Formula	Symmetry	System	Theory	Remark	Result
Co5Pd3	P-6m2	+1% uniaxial strain along [0001]	MEAM (force field)	-	atomic volume 12.7 A^3/atom
Ag₂CoSb	Fm3̄m, no. 225	-	PET-OMat-S (machine-learned potential)	not the ground state	enthalpy of formation 0.44 eV/atom
Cd₆S₃Se₂Te	P4/mmm, no. 123	-	DFT (PBE)	-	atomic volume 23.2 A^3/atom
Mo₂SSe₃	-	sheet, uniaxial strain εxx = +4%, x ∥ shortest lattice vector	Stillinger-Weber (force field)	without LO-TO splitting	highest Γ-point phonon frequency 469 cm-1